First-principles data

r²SCAN run on Hf2Ge (P-62m), neutral Hf vacancy (11-fold site), 27-atom cell finished: mean outward relaxation of the nearest neighbours around the defect = -0.023 Å, largest atomic shift in the host crystal = 0.149 Å
HSE run on Ge2N4Sn (I-42d), neutral nitrogen vacancy defect (Vac_N), supercell size: 28 atoms finished: mean outward relaxation of the nearest neighbours around the defect = -0.096 Å, largest atomic shift in the host crystal = 0.343 Å
r²SCAN run on PbSe6Sn5 (C2/m), neutral tin vacancy defect (Vac_Sn) (site 3 of 3), supercell size: 36 atoms (remark: doubtful: the cells may differ in a second way, such as a distortion that only some of them made, so their differences needn't come from the stated change) finished: mean outward relaxation of the nearest neighbours around the defect = 0.091 Å, largest atomic shift in the host crystal = 0.168 Å
r²SCAN run on Ge7Si6Sn (Cm), neutral silicon vacancy defect (Vac_Si) (site 4 of 6), supercell size: 42 atoms finished: mean outward relaxation of the nearest neighbours around the defect = -0.245 Å, largest atomic shift in the host crystal = 0.509 Å
r²SCAN run on CdHg5STe5 (Cm), neutral Te-on-Hg antisite (site 2 of 5), 36-atom cell finished: mean outward relaxation of the nearest neighbours around the defect = 0.159 Å, largest atomic shift in the host crystal = 0.432 Å
r²SCAN run on In2Pd (I4/mcm), neutral indium antisite on the palladium site (In_Pd), supercell size: 24 atoms finished: mean outward relaxation of the nearest neighbours around the defect = 0.104 Å, largest atomic shift in the host crystal = 0.160 Å
r2SCAN+D3(BJ) run on Nb2Se8TaW (Pmm2), neutral selenium vacancy defect (Vac_Se) (next to 1 Nb and 2 Ta), supercell size: 24 atoms finished: mean outward relaxation of the nearest neighbours around the defect = 0.189 Å, largest atomic shift in the host crystal = 0.433 Å
r²SCAN run on MgS5SeZn5 (P3m1), neutral sulfur vacancy defect (Vac_S) (site 3 of 5), supercell size: 36 atoms finished: mean outward relaxation of the nearest neighbours around the defect = -0.199 Å, largest atomic shift in the host crystal = 0.525 Å
r²SCAN run on Ge3N8SiSn2 (R3m), neutral germanium vacancy defect (Vac_Ge), supercell size: 28 atoms finished: mean outward relaxation of the nearest neighbours around the defect = 0.168 Å, largest atomic shift in the host crystal = 0.320 Å
r²SCAN run on Ta3Ti (P4/mmm), neutral tantalum vacancy defect (Vac_Ta) (next to 4 Ta and 4 Ti), supercell size: 32 atoms finished: mean outward relaxation of the nearest neighbours around the defect = -0.171 Å, largest atomic shift in the host crystal = 0.259 Å
r²SCAN run on Sc3Pd2Ni (P4/mmm), neutral Ni vacancy, 24-atom cell finished: mean outward relaxation of the nearest neighbours around the defect = -0.012 Å, largest atomic shift in the host crystal = 0.060 Å
r²SCAN run on AsIrZr (P31m), neutral arsenic vacancy defect (Vac_As) (next to 6 Ir and 3 Zr), supercell size: 27 atoms finished: mean outward relaxation of the nearest neighbours around the defect = -0.182 Å, largest atomic shift in the host crystal = 0.462 Å
r²SCAN run on Al5CoTaTi3 (P4mm), neutral aluminum antisite on the titanium site (Al_Ti) (site 2 of 3), supercell size: 40 atoms finished: mean outward relaxation of the nearest neighbours around the defect = 0.006 Å, largest atomic shift in the host crystal = 0.064 Å
r²SCAN run on AlGa2In4P7 (R3m), neutral aluminum antisite on the gallium site (Al_Ga) (site 1 of 2), supercell size: 42 atoms finished: mean outward relaxation of the nearest neighbours around the defect = -0.002 Å, largest atomic shift in the host crystal = 0.005 Å
r²SCAN run on Ti2CrCo (P4/mmm), neutral Co vacancy, 32-atom cell finished: mean outward relaxation of the nearest neighbours around the defect = -0.097 Å, largest atomic shift in the host crystal = 0.099 Å
r²SCAN run on MgSnZr2 (I4/mmm), neutral zirconium antisite on the magnesium site (Zr_Mg), supercell size: 36 atoms finished: mean outward relaxation of the nearest neighbours around the defect = -0.016 Å, largest atomic shift in the host crystal = 0.037 Å